{"compound": "Zn₃Zr₃N", "space_group": "Fd3̄m, No. 227", "system": "element: Zn", "method": "DFT (r2SCAN)", "mean binding energy of the Zn [eV]": 1.77, "mean voltage for removing all the Zn [V]": 0.89, "swelling with the Zn, against the emptied crystal [%]": 4.5, "energy above rivals with all the Zn removed [meV per atom]": 881}